r2SCAN run on hexagonal gallium(III) nitride, nitrogen-site phosphorus complexed with an interstitial fluorine atom (P_N–F_i), charge +3 finished: net atomic charge from Bader analysis for one Ga atom 2.1 Å from the center of the defect = 1.64 e, net atomic charge from Bader analysis for one Ga atom 2.2 Å from the center of the defect = 1.63 e, net atomic charge from Bader analysis for one N atom 2.2 Å from the center of the defect = -1.73 e, net atomic charge from Bader analysis for one Ga atom 2.3 Å from the center of the defect = 1.27 e, net atomic charge from Bader analysis for one Ga atom 2.9 Å from the center of the defect = 1.66 e, net atomic charge from Bader analysis for one N atom 2.9 Å from the center of the defect = -1.81 e
r2SCAN run on zinc-blende GaAs in F-43m, S on As's site, charge +1 finished: mean Bader charge on 4 Ga atoms at 2.5 Å from the defect centre = 0.75 e, mean Bader charge on 11 As atoms at 4.0 Å from the defect centre = -0.66 e
r2SCAN run on monoclinic gallium(III) oxide, gallium-site aluminum complexed with a native oxygen interstitial (Al_Ga–O_i), charge 0, on the Ga site with 6 O at 1.94 to 2.07 Å and the O site with 3 Ga at 1.84 to 1.94 Å finished: net atomic charge from Bader analysis for one Ga atom 2.7 Å from the center of the defect = 1.95 e, net atomic charge from Bader analysis for one O atom 2.9 Å from the center of the defect = -1.30 e, net atomic charge from Bader analysis for one O atom 3.1 Å from the center of the defect = -1.29 e, net atomic charge from Bader analysis for one O atom 3.3 Å from the center of the defect = -1.41 e, net atomic charge from Bader analysis for one Ga atom 3.4 Å from the center of the defect = 1.93 e, mean Bader charge on 3 O atoms at 3.7 Å from the defect centre = -1.29 e
r²SCAN on r²SCAN+rVV10 geometries run on bare amorphous InGaZnO4, surface Ga atom (bonded to H and 3 O; 1.9 Å below the adsorbate-free surface's top heavy atom) beside reacted trisilylamine (split into H8NSi3 (on O and Zn) and H (on Ga)), coverage 0.86 per nm² (remark: one small patch, and a learned potential made the glass; other products may be lower) finished: ground-state Bader charge of Ga = 1.59 e, Bader charge on core-ionised Ga, counting the hole's positive charge = 1.97 e